Computed values

- GaIn$_{2}$Cu$_{3}$Te$_{6}$ [Cm]: DFT-r2SCAN longitudinal sound velocity v$_{l}$ (polycrystalline) 3.573 km s⁻¹, transverse sound velocity v$_{t}$ of the polycrystalline aggregate 1.848 km s⁻¹, Debye temperature Θ$_{D}$ from the average sound velocity 199.7 K
- CrTiLi$_{2}$S$_{4}$ [P2/m]: DFT-HSE06 volume 16.2 Å³/atom
- Y₂LuAlS₆ (yttrium lutetium aluminum sulfide) [No. 146]: DFT (LDA) hole effective mass (harmonic mean over directions) 0.499 m_0
- In$_{4}$P$_{3}$As [P3m1], uniaxial strain ∥ [0001]: +1.6%: PET-MAD-S 1.6 (machine-learned potential) (remark: without LO-TO splitting) highest Γ-point phonon frequency 324 1/cm